First-principles data

the aqueous cleavage of the Si-O bond of Si(OH)3-OSO2OH (a cluster model of SiO2 in sulfuric acid) by OH⁻ (3 further explicit waters, etchant at 1 mol/L, associative path) was studied in ωB97M-V/SMD//B3LYP-D4 (remark: this method missed its lab check), where its Gibbs free energy of the reactant complex relative to the separated reactants at 25 °C equals -138.0 kJ/mol, its G(TS1) − G(separated reactants) for Si–O formation at 25 °C equals -101.7 kJ/mol, its ΔG_IM relative to the sum of the isolated reactants (adduct intermediate, T = 25 °C) equals -111.0 kJ/mol, its G_rel of the second TS (Si–O bond rupture with 2 H transfers, 25 °C, isolated reactants = 0) equals -98.2 kJ/mol and its ΔG_PC relative to isolated reactants (T = 25 °C) equals -145.2 kJ/mol.

Within LC-ωPBE-D3(BJ)/SMD//B3LYP-D4, the aqueous oxidation of the Si-H bond of Si(OSiH3)3-H (a cluster model of silicon's native oxide) by H2O2 with HF (3 further explicit waters, etchant at 1 mol/L, its parts already together, multistep oxidation) (remark: this method missed its lab check) is found to have a Gibbs free energy of the reactant complex relative to the separated reactants at 25 °C of 34.5 kJ/mol, a ΔG_IM relative to the sum of the isolated reactants (adduct intermediate, T = 25 °C) of 82.2 kJ/mol, a Gibbs energy at 25 °C of the second activated complex (formation of H–O, scission of Si–H and O–O, transfer of hydrogen) taking the separated reactants as zero of 142.8 kJ/mol and a ΔG_PC relative to isolated reactants (T = 25 °C) of -430.5 kJ/mol.

Si-Ge bond breaking by HF2⁻(aq) in SiGe modeled as a Si(GeH3)(OH)2-GeH3 cluster (3 further explicit waters, etchant at 1 mol/L, associative path) was studied in ωB97M-V/SMD//B3LYP-D4 (remark: this method missed its lab check), where its Gibbs free energy of the reactant complex relative to the separated reactants at 25 °C equals 15.8 kJ/mol, its G(TS1) − G(separated reactants) for Si–F formation at 25 °C equals 50.9 kJ/mol, its relative Gibbs energy of intermediate 1 (adduct, 25 °C, separated reactants = 0) equals 33.3 kJ/mol, its Gibbs energy at 25 °C of the second transition state, where the silicon–germanium bond breaks, referenced to infinitely separated reactants equals 37.0 kJ/mol, its ΔG(separated reactants → Int2) at 25 °C, with the bond cleaved and a new substituent on the central atom equals 15.0 kJ/mol and its free energy of the H-transfer transition state TS3 relative to the isolated reactants at 25 °C equals 34.0 kJ/mol.

Within LC-ωPBE-D3(BJ)/SMD//B3LYP-D4, Si-O bond breaking (silylated oxide or low-k film cluster: Si(CH3)3-OSi(OH)3, etching species: HF2⁻, solvent: water) (3 further explicit waters, etchant at 1 mol/L, associative path) (remark: this method missed its lab check) is found to have a Gibbs free energy of the reactant complex relative to the separated reactants at 25 °C of 12.1 kJ/mol, a ΔG_IM relative to the sum of the isolated reactants (adduct intermediate, T = 25 °C) of 94.3 kJ/mol and a ΔG_PC relative to isolated reactants (T = 25 °C) of 23.5 kJ/mol.

the wet-etch step in which aqueous OH⁻ cleaves GeH3-H at the Ge-H bond (3 further explicit waters, etchant at 1 mol/L, associative path) was studied in r2SCAN-D4/SMD//B3LYP-D4 (remark: this method missed its lab check), where its Gibbs free energy of the reactant complex relative to the separated reactants at 25 °C equals 29.6 kJ/mol, its relative Gibbs energy of intermediate 1 (adduct, 25 °C, separated reactants = 0) equals 105.2 kJ/mol, its ΔG(separated reactants → Int2) at 25 °C, with the bond cleaved and a new substituent on the central atom equals 103.2 kJ/mol, its free energy of the H-transfer transition state TS3 relative to the isolated reactants at 25 °C equals 99.8 kJ/mol and its ΔG_PC relative to isolated reactants (T = 25 °C) equals 10.2 kJ/mol.

Si–O bond cleavage in Si(OSiH3)(OH)2-OSiH3 (a cluster model of SiO2) by F⁻ in aqueous solution (3 further explicit waters, etchant at 1 mol/L, associative path) was studied in PBE0-D3(BJ)/SMD//B3LYP-D4 (remark: this method missed its lab check), where its Gibbs free energy of the reactant complex relative to the separated reactants at 25 °C equals 14.5 kJ/mol, its G(TS1) − G(separated reactants) for Si–F formation at 25 °C equals 43.5 kJ/mol, its ΔG_IM relative to the sum of the isolated reactants (adduct intermediate, T = 25 °C) equals 32.8 kJ/mol, its Gibbs energy at 25 °C of the second transition state, where the silicon–oxygen bond breaks, referenced to infinitely separated reactants equals 67.0 kJ/mol and its ΔG_PC relative to isolated reactants (T = 25 °C) equals 30.3 kJ/mol.

the aqueous cleavage of the Si-Si bond of SiH3-SiH3 (a cluster model of silicon) by OH⁻ with N(CH3)4⁺ (3 further explicit waters, etchant at 1 mol/L, its parts already together, associative path) was studied in PBE0-D3(BJ)/SMD//B3LYP-D4 (remark: this method missed its lab check), where its Gibbs free energy of the reactant complex relative to the separated reactants at 25 °C equals 20.8 kJ/mol, its G(TS1) − G(separated reactants) for Si–O formation at 25 °C equals 44.4 kJ/mol, its relative Gibbs energy of intermediate 1 (adduct, 25 °C, separated reactants = 0) equals 32.8 kJ/mol, its Gibbs free energy of TS2 (Si–Si bond cleavage) relative to the separated reactants at 25 °C equals 36.1 kJ/mol, its ΔG(separated reactants → Int2) at 25 °C, with the bond cleaved and a new substituent on the central atom equals 25.4 kJ/mol and its free energy of the H-transfer transition state TS3 relative to the isolated reactants at 25 °C equals 23.3 kJ/mol.

Within r2SCAN-D4/SMD//B3LYP-D4, the wet-chemical oxidation of the Si-H bond in a Si(GeH3)3-H cluster representing SiGe by aqueous HO2⁻ (3 further explicit waters, etchant at 1 mol/L, multistep oxidation) (remark: this method missed its lab check) is found to have a Gibbs free energy of the reactant complex relative to the separated reactants at 25 °C of 20.0 kJ/mol, a G(TS1) − G(separated reactants) for Si–O formation at 25 °C of 36.8 kJ/mol, a ΔG_IM relative to the sum of the isolated reactants (adduct intermediate, T = 25 °C) of 15.9 kJ/mol, a G_rel of TS2 (H–O formation, Si–H and O–O scission, 25 °C, zero at isolated reactants) of 46.2 kJ/mol and a ΔG_PC relative to isolated reactants (T = 25 °C) of -409.0 kJ/mol.

Within PBE0-D3(BJ)/SMD//B3LYP-D4, the breaking of the Si–O bond by aqueous HF plus H3O⁺ in a Si(NH2)(OH)2-OSiH3 cluster representing silicon oxynitride (3 further explicit waters, etchant at 1 mol/L, its parts already together, associative path) (remark: this method missed its lab check) is found to have a Gibbs free energy of the reactant complex relative to the separated reactants at 25 °C of -26.7 kJ/mol, a G(TS1) − G(separated reactants) for Si–F formation at 25 °C of -1.8 kJ/mol, a ΔG_IM relative to the sum of the isolated reactants (adduct intermediate, T = 25 °C) of -53.7 kJ/mol, a G_rel of transition state 2 (H transfer and Si–O bond rupture, 25 °C, zero at the isolated reactants) of -3.2 kJ/mol and a ΔG_PC relative to isolated reactants (T = 25 °C) of -31.6 kJ/mol.

Within ωB97M-V/C-PCM//B3LYP-D4, the aqueous cleavage of the Si-O bond of Si(CH2Cl)(OH)2-OSiH3 (a cluster model of a low-k film or a silane's monolayer) by HF with H3O⁺ (3 further explicit waters, etchant at 1 mol/L, its parts already together, associative path) (remark: this method missed its lab check) is found to have a Gibbs free energy of the reactant complex relative to the separated reactants at 25 °C of 20.4 kJ/mol, a Gibbs free energy of the first transition state (Si-F bond formation and 3 H transfers) relative to the separated reactants at 25 °C of 78.5 kJ/mol, a relative Gibbs energy of intermediate 1 (adduct, 25 °C, separated reactants = 0) of 24.1 kJ/mol, a ΔG(IM2) relative to isolated reactants (adduct, T = 25 °C) of 36.6 kJ/mol, a free energy of the H-transfer transition state TS3 relative to the isolated reactants at 25 °C of 40.4 kJ/mol and a Gibbs energy of the third reaction intermediate (adduct) minus the summed Gibbs energies of the individual reactants at 25 °C of 39.2 kJ/mol.

Within ωB97M-V/SMD//B3LYP-D4, the cleavage of the Ge–H bond in the germanium cluster model Ge(GeH3)2(OH)–H by HF in aqueous solution (3 further explicit waters, etchant at 1 mol/L, direct path with no adduct) (remark: this method missed its lab check) is found to have a Gibbs free energy of the reactant complex relative to the separated reactants at 25 °C of 19.0 kJ/mol, a free energy barrier measured from the isolated reactants at 25 °C for forming Ge–F and breaking Ge–H with H transfer of 125.9 kJ/mol and a ΔG_PC relative to isolated reactants (T = 25 °C) of -10.8 kJ/mol.

hydrolytic cleavage of the silicon–germanium bond of the SiGe model compound Si(SiH3)2(OH)-GeH3 by H2O in an aqueous medium (3 further explicit waters, in pure water, direct path with no adduct) was studied in ωB97M-V/C-PCM//B3LYP-D4 (remark: this method missed its lab check), where its Gibbs free energy of the reactant complex relative to the separated reactants at 25 °C equals 15.5 kJ/mol, its ΔG(separated reactants → intermediate) at 25 °C, with the bond cleaved and a new substituent on the central atom equals 81.2 kJ/mol and its ΔG_PC relative to isolated reactants (T = 25 °C) equals -57.4 kJ/mol.

the aqueous cleavage of the Si-Si bond of SiH2(SiH3)-SiH3 (a cluster model of silicon) by two HF (3 further explicit waters, etchant at 1 mol/L, its parts already together, direct path with no adduct) was studied in r2SCAN-D4/SMD//B3LYP-D4 (remark: this method missed its lab check), where its Gibbs free energy of the reactant complex relative to the separated reactants at 25 °C equals 29.3 kJ/mol, its free energy of activation (ΔG‡) measured from the separate reactants for Si-Si bond rupture accompanied by Si-F bond formation and 5 hydrogen transfers at 25 °C equals 119.5 kJ/mol and its ΔG_PC relative to isolated reactants (T = 25 °C) equals -37.4 kJ/mol.

Within ωB97M-V/SMD//B3LYP-D4, the breaking of the Si–C bond in Si(OH)3-CH2CH2SiH3 (model cluster for SiC or SiCO) by aqueous HF (3 further explicit waters, etchant at 1 mol/L, associative path) (remark: this method missed its lab check) is found to have a Gibbs free energy of the reactant complex relative to the separated reactants at 25 °C of 23.0 kJ/mol, a free energy of TS1 (Si–F formation with H transfer) relative to the isolated reactants at 25 °C of 71.8 kJ/mol, a ΔG_IM relative to the sum of the isolated reactants (adduct intermediate, T = 25 °C) of 68.9 kJ/mol, a G_rel of TS2 (Si–C scission + 2 H transfers, 25 °C, zero at isolated reactants) of 163.0 kJ/mol and a ΔG_PC relative to isolated reactants (T = 25 °C) of -99.3 kJ/mol.

the aqueous cleavage of the Si-Si bond of SiH(NH2)2-SiH3 (a cluster model of silicon-rich nitride) by HF2⁻ (3 further explicit waters, etchant at 1 mol/L, associative path) was studied in ωB97M-V/C-PCM//B3LYP-D4 (remark: this method missed its lab check), where its Gibbs free energy of the reactant complex relative to the separated reactants at 25 °C equals 49.4 kJ/mol, its relative Gibbs energy of intermediate 1 (adduct, 25 °C, separated reactants = 0) equals -17.1 kJ/mol, its Gibbs energy at 25 °C of the second transition state, where the silicon–fluorine bond forms, referenced to infinitely separated reactants equals 36.8 kJ/mol, its ΔG(IM2) relative to isolated reactants (adduct, T = 25 °C) equals -0.4 kJ/mol, its Gibbs energy of the third transition state relative to the separated reactants (Si-Si breaks, 25 °C) equals 22.6 kJ/mol and its Gibbs free energy of intermediate 3 (bond cleaved, new group on the central atom) relative to the separated reactants at 25 °C equals -27.1 kJ/mol.

Within PBE0-D3(BJ)/SMD//B3LYP-D4, Ge–Si bond cleavage in GeHF2-SiH3 (a cluster model of SiGe) by F⁻ in aqueous solution (3 further explicit waters, etchant at 1 mol/L, associative path) (remark: this method missed its lab check) is found to have a Gibbs free energy of the reactant complex relative to the separated reactants at 25 °C of 38.4 kJ/mol, a relative Gibbs energy of intermediate 1 (adduct, 25 °C, separated reactants = 0) of 10.9 kJ/mol, a Gibbs energy at 25 °C of the second transition state, where the germanium–oxygen bond forms, referenced to infinitely separated reactants of 65.7 kJ/mol, a ΔG(IM2) relative to isolated reactants (adduct, T = 25 °C) of 64.0 kJ/mol, a free energy at 25 °C of the third activated complex (cleavage of the Ge-Si bond) with the separated reactants taken as zero of 148.8 kJ/mol and a Gibbs free energy of intermediate 3 (bond cleaved, new group on the central atom) relative to the separated reactants at 25 °C of 129.9 kJ/mol.

the aqueous cleavage of the Si-Ge bond of Si(GeH3)3-GeH3 (a cluster model of SiGe) by HF2⁻ (3 further explicit waters, etchant at 1 mol/L, associative path) was studied in ωB97M-V/SMD//B3LYP-D4 (remark: this method missed its lab check), where its Gibbs free energy of the reactant complex relative to the separated reactants at 25 °C equals 29.3 kJ/mol, its Gibbs free energy of the first transition state (Si-F bond formation and 2 H transfers) relative to the separated reactants at 25 °C equals 72.3 kJ/mol, its relative Gibbs energy of intermediate 1 (adduct, 25 °C, separated reactants = 0) equals 67.6 kJ/mol, its Gibbs energy at 25 °C of the second transition state, where the silicon–germanium bond breaks, referenced to infinitely separated reactants equals 98.6 kJ/mol, its ΔG(separated reactants → Int2) at 25 °C, with the bond cleaved and a new substituent on the central atom equals 90.1 kJ/mol and its ΔG_PC relative to isolated reactants (T = 25 °C) equals -28.6 kJ/mol.

Within LC-ωPBE-D3(BJ)/SMD//B3LYP-D4, the aqueous cleavage of the As-O bond of As(OH)2-OAs(OH)2 (a cluster model of the native oxide of a III-V compound of As) by HCl (3 further explicit waters, etchant at 1 mol/L, its parts already together, direct path with no adduct) (remark: this method missed its lab check) is found to have a Gibbs free energy of the reactant complex relative to the separated reactants at 25 °C of 13.8 kJ/mol, a free energy of activation (ΔG‡) measured from the separate reactants for As-O bond rupture accompanied by As-Cl bond formation and hydrogen transfer at 25 °C of 56.3 kJ/mol and a ΔG_PC relative to isolated reactants (T = 25 °C) of 13.5 kJ/mol.

Within PBE0-D3(BJ)/SMD//B3LYP-D4, Si-Si scission by F⁻(aq) (Si model cluster: SiH2(OH)-SiH2OH) (3 further explicit waters, etchant at 1 mol/L, associative path) (remark: this method missed its lab check) is found to have a Gibbs free energy of the reactant complex relative to the separated reactants at 25 °C of 5.7 kJ/mol, a G(TS1) − G(separated reactants) for Si–F formation at 25 °C of 34.7 kJ/mol, a relative Gibbs energy of intermediate 1 (adduct, 25 °C, separated reactants = 0) of 27.3 kJ/mol, a Gibbs free energy of TS2 (Si–Si bond cleavage) relative to the separated reactants at 25 °C of 67.4 kJ/mol, a ΔG(separated reactants → Int2) at 25 °C, with the bond cleaved and a new substituent on the central atom of 55.5 kJ/mol and a ΔG_PC relative to isolated reactants (T = 25 °C) of -77.4 kJ/mol.

Sn-N bond breaking at the oxidized surface of tin nitride (modeled by the cluster Sn(OH)3-NHSn(OH)3) by an aqueous F⁻ etchant (3 further explicit waters, etchant at 1 mol/L, a path on which the metal first binds the new group) was studied in LC-ωPBE-D3(BJ)/SMD//B3LYP-D4 (remark: this method missed its lab check; includes the metal's uptake of water; the metal may hold too few waters; forms with a further bridge, which can be much lower, were left out), where its Gibbs free energy of the reactant complex relative to the separated reactants at 25 °C equals -78.9 kJ/mol, its G(TS1) − G(separated reactants) for Sn–F formation at 25 °C equals -56.8 kJ/mol, its relative free energy of the pre-cleavage intermediate carrying a new non-aqua ligand on the metal (25 °C, sum of isolated reactants set to zero) equals -116.4 kJ/mol, its Gibbs energy at 25 °C of the second transition state, where the tin–nitrogen bond breaks, referenced to infinitely separated reactants equals -42.4 kJ/mol and its ΔG_PC relative to isolated reactants (T = 25 °C) equals -110.5 kJ/mol.

Within r2SCAN-D4/SMD//B3LYP-D4, the aqueous cleavage of the Si-H bond of Si(SiH3)(NH2)(OH)-H (a cluster model of silicon with nitrogen) by F⁻ (3 further explicit waters, etchant at 1 mol/L, associative path) (remark: this method missed its lab check) is found to have a Gibbs free energy of the reactant complex relative to the separated reactants at 25 °C of 18.0 kJ/mol, a G(TS1) − G(separated reactants) for Si–F formation at 25 °C of 67.6 kJ/mol, a relative Gibbs energy of intermediate 1 (adduct, 25 °C, separated reactants = 0) of 30.0 kJ/mol, a relative Gibbs energy of TS2 (hydrogen transfer, 25 °C, separated reactants as zero) of 50.0 kJ/mol, a ΔG(IM2) relative to isolated reactants (adduct, T = 25 °C) of 19.5 kJ/mol and a relative Gibbs energy of the third transition state (Si-O bond formation, 25 °C, separated reactants = 0) of 56.4 kJ/mol.

Within LC-ωPBE-D3(BJ)/SMD//B3LYP-D4, Si–N bond cleavage in Si(OH)3-NH2 (a silicon nitride cluster model) by HF2⁻ with NH4⁺ in aqueous solution (3 further explicit waters, etchant at 1 mol/L, its parts already together, associative path) (remark: this method missed its lab check) is found to have a Gibbs free energy of the reactant complex relative to the separated reactants at 25 °C of 1.3 kJ/mol, a G(TS1) − G(separated reactants) for Si–F formation at 25 °C of 20.4 kJ/mol, a ΔG_IM relative to the sum of the isolated reactants (adduct intermediate, T = 25 °C) of -32.1 kJ/mol, a Gibbs energy at 25 °C of the second transition state, where the silicon–nitrogen bond breaks, referenced to infinitely separated reactants of -10.3 kJ/mol and a ΔG_PC relative to isolated reactants (T = 25 °C) of -41.1 kJ/mol.

Within LC-ωPBE-D3(BJ)/SMD//B3LYP-D4, aqueous-phase Si–O bond scission in the SiO2 model cluster Si(OH)3-OSi(OH)3 by H2O with the assistance of H2PO4⁻ (3 further explicit waters, etchant at 1 mol/L, associative path) (remark: this method missed its lab check) is found to have a Gibbs free energy of the reactant complex relative to the separated reactants at 25 °C of -15.3 kJ/mol, a free energy of TS1 (Si–O formation with H transfer) relative to the isolated reactants at 25 °C of 47.4 kJ/mol, a ΔG_IM relative to the sum of the isolated reactants (adduct intermediate, T = 25 °C) of 42.2 kJ/mol, a G_rel of transition state 2 (H transfer and Si–O bond rupture, 25 °C, zero at the isolated reactants) of 49.3 kJ/mol and a ΔG_PC relative to isolated reactants (T = 25 °C) of 1.7 kJ/mol.

the aqueous oxidation of the Ge-Si bond of Ge(SiH3)2(OH)-SiH3 (a cluster model of SiGe) by H2O2 (3 further explicit waters, etchant at 1 mol/L, multistep oxidation) was studied in PBE0-D3(BJ)/SMD//B3LYP-D4 (remark: this method missed its lab check), where its Gibbs free energy of the reactant complex relative to the separated reactants at 25 °C equals 14.9 kJ/mol, its Gibbs free energy of the first transition state (Si-O bond formation and 2 H transfers) relative to the separated reactants at 25 °C equals 71.5 kJ/mol, its free energy of INT1 (bond still intact) relative to isolated reactants at 25 °C equals 56.7 kJ/mol, its Gibbs energy at 25 °C of the second transition state, where the germanium–silicon bond breaks, referenced to infinitely separated reactants equals 80.0 kJ/mol, its G_rel of Int2 (bond cleaved without replacement, T = 25 °C, isolated reactants as zero) equals 56.0 kJ/mol and its Gibbs energy of the third transition state relative to the separated reactants (Ge-O forms, O-O breaks and 2 H transfers, 25 °C) equals 98.5 kJ/mol.

H3PO4-assisted hydrolysis of the Si–N bond in the silicon nitride cluster model Si(NH2)2(OH)-NHSiH3 in aqueous solution (3 further explicit waters, etchant at 1 mol/L, associative path) was studied in PBE0-D3(BJ)/SMD//B3LYP-D4 (remark: this method missed its lab check), where its Gibbs free energy of the reactant complex relative to the separated reactants at 25 °C equals -21.4 kJ/mol, its relative Gibbs energy of intermediate 1 (adduct, 25 °C, separated reactants = 0) equals -46.7 kJ/mol, its ΔG(TS2, 2 H transfers) vs. separated reactants at 25 °C equals -35.2 kJ/mol, its ΔG(IM2) relative to isolated reactants (adduct, T = 25 °C) equals -63.9 kJ/mol, its relative Gibbs energy of the third transition state (Si-O bond formation, 25 °C, separated reactants = 0) equals -25.7 kJ/mol and its Gibbs energy of the third reaction intermediate (adduct) minus the summed Gibbs energies of the individual reactants at 25 °C equals -39.2 kJ/mol.

Within ωB97M-V/SMD//B3LYP-D4, H2PO4⁻-promoted hydrolytic scission of the Si–N bond of the Si3N4 model cluster Si(OH)3-NH2 in water (3 further explicit waters, etchant at 1 mol/L, associative path) (remark: this method missed its lab check) is found to have a Gibbs free energy of the reactant complex relative to the separated reactants at 25 °C of 12.0 kJ/mol, a Gibbs free energy of the first transition state (Si-O bond formation and 2 H transfers) relative to the separated reactants at 25 °C of 23.0 kJ/mol, a ΔG_IM relative to the sum of the isolated reactants (adduct intermediate, T = 25 °C) of -10.7 kJ/mol, a Gibbs energy at 25 °C of the second transition state, where the silicon–nitrogen bond breaks, referenced to infinitely separated reactants of 2.8 kJ/mol and a ΔG_PC relative to isolated reactants (T = 25 °C) of -52.7 kJ/mol.

the oxidation of the Ga–As bond in the GaAs cluster model GaCl2(H2O)-AsH2 by H2O2 in aqueous solution (3 further explicit waters, etchant at 1 mol/L, multistep oxidation) was studied in ωB97M-V/C-PCM//B3LYP-D4 (remark: this method missed its lab check; includes the metal's uptake of water; the metal may hold too few waters), where its Gibbs free energy of the reactant complex relative to the separated reactants at 25 °C equals 12.1 kJ/mol, its Gibbs energy of the intermediate relative to the separated reactants (with the bond whole and no new group other than water on the metal after the oxidant has split, 25 °C) equals -243.2 kJ/mol and its ΔG_PC relative to isolated reactants (T = 25 °C) equals -305.5 kJ/mol.

the aqueous cleavage of the Si-Si bond of SiH(SiH3)2-SiH3 (a cluster model of silicon) by HF2⁻ (3 further explicit waters, etchant at 1 mol/L, associative path) was studied in PBE0-D3(BJ)/SMD//B3LYP-D4 (remark: this method missed its lab check), where its Gibbs free energy of the reactant complex relative to the separated reactants at 25 °C equals 32.5 kJ/mol, its Gibbs free energy of the first transition state (Si-F bond formation and 2 H transfers) relative to the separated reactants at 25 °C equals 75.9 kJ/mol, its ΔG_IM relative to the sum of the isolated reactants (adduct intermediate, T = 25 °C) equals 71.5 kJ/mol, its Gibbs free energy of TS2 (Si–Si cleavage and H transfer) relative to the separated reactants at 25 °C equals 121.4 kJ/mol and its ΔG_PC relative to isolated reactants (T = 25 °C) equals -16.6 kJ/mol.

Within ωB97M-V/C-PCM//B3LYP-D4, the oxidation of the In–As bond in the InAs cluster model In(OH)2(H2O)-AsH2 by Br2 in aqueous solution (3 further explicit waters, etchant at 1 mol/L, multistep oxidation) (remark: this method missed its lab check; includes the metal's uptake of water; the metal may hold too few waters) is found to have a Gibbs free energy of the reactant complex relative to the separated reactants at 25 °C of 4.8 kJ/mol, a Gibbs energy of the intermediate relative to the separated reactants (with the bond whole and no new group other than water on the metal after the oxidant has split, 25 °C) of -152.9 kJ/mol and a ΔG_PC relative to isolated reactants (T = 25 °C) of -259.2 kJ/mol.

Within ωB97M-V/C-PCM//B3LYP-D4, the SiH3-SnH3 + HO2⁻ reaction in aqueous solution (Si–Sn bond oxidation, SiGeSn cluster model) (3 further explicit waters, etchant at 1 mol/L, multistep oxidation) (remark: this method missed its lab check) is found to have a Gibbs free energy of the reactant complex relative to the separated reactants at 25 °C of 27.4 kJ/mol, a G(TS1) − G(separated reactants) for Si–O formation at 25 °C of 26.5 kJ/mol, a ΔG_IM relative to the sum of the isolated reactants (adduct intermediate, T = 25 °C) of 9.4 kJ/mol, a Gibbs free energy change from the free reactants to the second transition state (Sn–O bond forms as the Si–Sn and O–O bonds break and hydrogen is transferred) at 25 °C of 30.3 kJ/mol and a ΔG_PC relative to isolated reactants (T = 25 °C) of -404.4 kJ/mol.

the aqueous oxidation of the Ge-Si bond of GeH2(SiH3)-SiH3 (a cluster model of SiGe) by H2O2 with F⁻ (3 further explicit waters, etchant at 1 mol/L, its parts already together, multistep oxidation) was studied in ωB97M-V/SMD//B3LYP-D4 (remark: this method missed its lab check), where its Gibbs free energy of the reactant complex relative to the separated reactants at 25 °C equals 25.7 kJ/mol, its G(TS1) − G(separated reactants) for Si–F formation at 25 °C equals 44.4 kJ/mol, its free energy of INT1 (bond still intact) relative to isolated reactants at 25 °C equals 39.3 kJ/mol, its Gibbs energy at 25 °C of the second transition state, where the germanium–silicon bond breaks, referenced to infinitely separated reactants equals 50.9 kJ/mol, its G_rel of Int2 (bond cleaved without replacement, T = 25 °C, isolated reactants as zero) equals 46.8 kJ/mol and its Gibbs energy of the third intermediate relative to the separated reactants (with the bond broken and nothing in its place, 25 °C) equals 43.9 kJ/mol.

Within DLPNO-CCSD(T)/CBS//B3LYP-D4 plus ωB97M-V/SMD solvation, the aqueous cleavage of the Si-N bond of Si(NH2)(OH)2-NH2 (a cluster model of silicon nitride) by water (3 further explicit waters, in pure water, associative path) (remark: this method missed its lab check) is found to have a Gibbs free energy of the reactant complex relative to the separated reactants at 25 °C of 10.5 kJ/mol, a G(TS1) − G(separated reactants) for Si–O formation at 25 °C of 59.4 kJ/mol, a relative Gibbs energy of intermediate 1 (adduct, 25 °C, separated reactants = 0) of 57.3 kJ/mol, a relative Gibbs energy of TS2 (hydrogen transfer, 25 °C, separated reactants as zero) of 65.1 kJ/mol, a ΔG(IM2) relative to isolated reactants (adduct, T = 25 °C) of 63.6 kJ/mol and a Gibbs energy of the third reaction intermediate (adduct) minus the summed Gibbs energies of the individual reactants at 25 °C of -5.3 kJ/mol.